DFT results

According to r2SCAN+rVV10, CuCd2AlTe4 (I-42m, #121) has a lattice thermal conductivity along a at 300 K by the Boltzmann equation in r2SCAN of 4.58 W/(m K), a lattice thermal conductivity along b at 300 K by the Boltzmann equation in r2SCAN of 4.58 W/(m K), a lattice thermal conductivity along c at 300 K by the Boltzmann equation in r2SCAN of 3.62 W/(m K), a free path beyond which half of the heat is carried at 300 K by the Boltzmann equation in r2SCAN of 97.2 nm, a mean lattice thermal conductivity with one isotope of each element at 300 K by the Boltzmann equation in r2SCAN of 4.31 W/(m K) and a share of the heat-carrying phonons' scattering that is by four-phonon collisions at 300 K by the Boltzmann equation in r2SCAN of 18.1 %.
According to r2SCAN+rVV10, CaMg5Sb4 (P-3m1, #164) has a lattice thermal conductivity along a at 300 K by the Boltzmann equation in r2SCAN of 1.78 W/(m K), a lattice thermal conductivity along b at 300 K by the Boltzmann equation in r2SCAN of 1.78 W/(m K), a lattice thermal conductivity along c at 300 K by the Boltzmann equation in r2SCAN of 1.85 W/(m K), a free path beyond which half of the heat is carried at 300 K by the Boltzmann equation in r2SCAN of 11.6 nm, a mean lattice thermal conductivity with one isotope of each element at 300 K by the Boltzmann equation in r2SCAN of 1.83 W/(m K) and a share of the heat-carrying phonons' scattering that is by four-phonon collisions at 300 K by the Boltzmann equation in r2SCAN of 13.0 %.
According to r2SCAN meta-GGA, CuZn2AlTe4 (I-42m) has a lattice thermal conductivity along a at 300 K by the Boltzmann equation in r2SCAN of 11.32 W/(m K), a lattice thermal conductivity along b at 300 K by the Boltzmann equation in r2SCAN of 11.32 W/(m K), a lattice thermal conductivity along c at 300 K by the Boltzmann equation in r2SCAN of 11.20 W/(m K), a free path beyond which half of the heat is carried at 300 K by the Boltzmann equation in r2SCAN of 205.1 nm, a mean lattice thermal conductivity with one isotope of each element at 300 K by the Boltzmann equation in r2SCAN of 11.57 W/(m K) and a share of the heat-carrying phonons' scattering that is by four-phonon collisions at 300 K by the Boltzmann equation in r2SCAN of 14.9 %.
According to r2SCAN meta-GGA, LiBaSb (P63/mmc) has a lattice thermal conductivity along a at 300 K by the Boltzmann equation in r2SCAN of 3.67 W/(m K), a lattice thermal conductivity along b at 300 K by the Boltzmann equation in r2SCAN of 3.67 W/(m K), a lattice thermal conductivity along c at 300 K by the Boltzmann equation in r2SCAN of 3.15 W/(m K), a free path beyond which half of the heat is carried at 300 K by the Boltzmann equation in r2SCAN of 24.8 nm, a mean lattice thermal conductivity with one isotope of each element at 300 K by the Boltzmann equation in r2SCAN of 3.59 W/(m K) and a share of the heat-carrying phonons' scattering that is by four-phonon collisions at 300 K by the Boltzmann equation in r2SCAN of 26.3 %.
According to r2SCAN meta-GGA, RbGe3As3 (Pnma, #62) has a lattice thermal conductivity along a at 300 K by the Boltzmann equation in r2SCAN of 0.84 W/(m K), a lattice thermal conductivity along b at 300 K by the Boltzmann equation in r2SCAN of 4.52 W/(m K), a lattice thermal conductivity along c at 300 K by the Boltzmann equation in r2SCAN of 0.35 W/(m K), a free path beyond which half of the heat is carried at 300 K by the Boltzmann equation in r2SCAN of 15.1 nm, a mean lattice thermal conductivity with one isotope of each element at 300 K by the Boltzmann equation in r2SCAN of 1.99 W/(m K) and a share of the heat-carrying phonons' scattering that is by four-phonon collisions at 300 K by the Boltzmann equation in r2SCAN of 9.9 %.
At the r2SCAN meta-GGA level, Ga3VO7 (R3m) shows a lattice thermal conductivity along a at 300 K by the Boltzmann equation in r2SCAN of 4.34 W/(m K), a lattice thermal conductivity along b at 300 K by the Boltzmann equation in r2SCAN of 4.34 W/(m K), a lattice thermal conductivity along c at 300 K by the Boltzmann equation in r2SCAN of 4.10 W/(m K), a free path beyond which half of the heat is carried at 300 K by the Boltzmann equation in r2SCAN of 27.6 nm, a mean lattice thermal conductivity with one isotope of each element at 300 K by the Boltzmann equation in r2SCAN of 4.27 W/(m K) and a share of the heat-carrying phonons' scattering that is by four-phonon collisions at 300 K by the Boltzmann equation in r2SCAN of 29.2 %.
At the r2SCAN meta-GGA level, tricalcium uranate (R-3, #148) shows a lattice thermal conductivity along a at 300 K by the Boltzmann equation in r2SCAN of 6.29 W/(m K), a lattice thermal conductivity along b at 300 K by the Boltzmann equation in r2SCAN of 6.29 W/(m K), a lattice thermal conductivity along c at 300 K by the Boltzmann equation in r2SCAN of 6.00 W/(m K), a free path beyond which half of the heat is carried at 300 K by the Boltzmann equation in r2SCAN of 55.1 nm, a mean lattice thermal conductivity with one isotope of each element at 300 K by the Boltzmann equation in r2SCAN of 6.21 W/(m K) and a share of the heat-carrying phonons' scattering that is by four-phonon collisions at 300 K by the Boltzmann equation in r2SCAN of 3.2 %.
According to r2SCAN meta-GGA, CuBS2 (I-42d, #122) has a lattice thermal conductivity along a at 300 K by the Boltzmann equation in r2SCAN of 11.00 W/(m K), a lattice thermal conductivity along b at 300 K by the Boltzmann equation in r2SCAN of 11.00 W/(m K), a lattice thermal conductivity along c at 300 K by the Boltzmann equation in r2SCAN of 12.84 W/(m K), a free path beyond which half of the heat is carried at 300 K by the Boltzmann equation in r2SCAN of 224.5 nm, a mean lattice thermal conductivity with one isotope of each element at 300 K by the Boltzmann equation in r2SCAN of 11.78 W/(m K) and a share of the heat-carrying phonons' scattering that is by four-phonon collisions at 300 K by the Boltzmann equation in r2SCAN of 8.0 %.
At the r2SCAN+rVV10 level, AgGaTe2 (I-42d) shows a lattice thermal conductivity along a at 300 K by the Boltzmann equation in r2SCAN of 1.54 W/(m K), a lattice thermal conductivity along b at 300 K by the Boltzmann equation in r2SCAN of 1.54 W/(m K), a lattice thermal conductivity along c at 300 K by the Boltzmann equation in r2SCAN of 1.50 W/(m K), a free path beyond which half of the heat is carried at 300 K by the Boltzmann equation in r2SCAN of 36.5 nm, a mean lattice thermal conductivity with one isotope of each element at 300 K by the Boltzmann equation in r2SCAN of 1.53 W/(m K) and a share of the heat-carrying phonons' scattering that is by four-phonon collisions at 300 K by the Boltzmann equation in r2SCAN of 26.3 %. Measurements on AgGaTe2 (I-42d) find a thermal conductivity of 1 W/(m K) (chalcopyrite, 300 K).
At the r2SCAN meta-GGA level, zinc germanate (Pnma, #62) shows a lattice thermal conductivity along a at 300 K by the Boltzmann equation in r2SCAN of 7.93 W/(m K), a lattice thermal conductivity along b at 300 K by the Boltzmann equation in r2SCAN of 10.54 W/(m K), a lattice thermal conductivity along c at 300 K by the Boltzmann equation in r2SCAN of 11.77 W/(m K), a free path beyond which half of the heat is carried at 300 K by the Boltzmann equation in r2SCAN of 84.2 nm, a mean lattice thermal conductivity with one isotope of each element at 300 K by the Boltzmann equation in r2SCAN of 10.36 W/(m K) and a share of the heat-carrying phonons' scattering that is by four-phonon collisions at 300 K by the Boltzmann equation in r2SCAN of 9.1 %.
According to r2SCAN meta-GGA, LuSnSbO6 (P21/c) has a lattice thermal conductivity along a at 300 K by the Boltzmann equation in r2SCAN of 7.86 W/(m K), a lattice thermal conductivity along b at 300 K by the Boltzmann equation in r2SCAN of 6.45 W/(m K), a lattice thermal conductivity along c at 300 K by the Boltzmann equation in r2SCAN of 6.24 W/(m K), a free path beyond which half of the heat is carried at 300 K by the Boltzmann equation in r2SCAN of 70.4 nm, a mean lattice thermal conductivity with one isotope of each element at 300 K by the Boltzmann equation in r2SCAN of 6.88 W/(m K) and a share of the heat-carrying phonons' scattering that is by four-phonon collisions at 300 K by the Boltzmann equation in r2SCAN of 4.1 %.
According to r2SCAN+rVV10, Ba2ZnS3 (Pnma, #62) has a lattice thermal conductivity along a at 300 K by the Boltzmann equation in r2SCAN of 2.17 W/(m K), a lattice thermal conductivity along b at 300 K by the Boltzmann equation in r2SCAN of 2.57 W/(m K), a lattice thermal conductivity along c at 300 K by the Boltzmann equation in r2SCAN of 1.90 W/(m K), a free path beyond which half of the heat is carried at 300 K by the Boltzmann equation in r2SCAN of 32.6 nm, a mean lattice thermal conductivity with one isotope of each element at 300 K by the Boltzmann equation in r2SCAN of 2.23 W/(m K) and a share of the heat-carrying phonons' scattering that is by four-phonon collisions at 300 K by the Boltzmann equation in r2SCAN of 4.2 %.